Simulation summary

At the PBEsol+D3 level, a (110)-oriented surface of BiTl (space group F-43m) (4.8 Å film) shows a valence band maximum below the vacuum level of 4.13 eV.
At the optB88-vdW level, a V(Mg)⁰ center in ZnMgO₂ (space group P-4m2) (32-atom cell, from the pure elements) (remark: doubtful: it includes the strain energy of another functional's geometry) shows an E_f of 8.93 eV.
According to MACE-MPA-0 (machine-learned potential), CdZnO2 (space group P3m1) has an enthalpy of formation of -1.31 eV atom⁻¹.
At the MACE-MPA-0 (machine-learned potential) level, a S(Mo)⁰ center (site 2 of 2) in ReMo₂TiS₈ (space group Pmm2) (24-atom cell, from the pure elements) (remark: doubtful: it includes the strain energy of another functional's geometry) shows an E_f of 4.78 eV.
According to revPBE, InAl3O6 (space group R3) has a theoretical largest E_g near the Fermi energy of 3.589 eV and a theoretical energy of the lowest unoccupied state relative to the highest occupied state of 3.589 eV.
According to GGA-PBEsol, a (0001)-oriented surface of carbon dioxide (space group P3₁21) (4.6 Å film) has a surface energy of -0.80 J/m2.
At the LDA level, a (11-20)-oriented surface of NiAs-type zirconium monotelluride (7.4 Å film) shows a work function of 3.82 eV.
At the HSE level, RbCsH₂ (space group R-3m) shows a theoretical largest E_g near the Fermi energy of 3.455 eV and a theoretical energy of the lowest unoccupied state relative to the highest occupied state of 3.455 eV.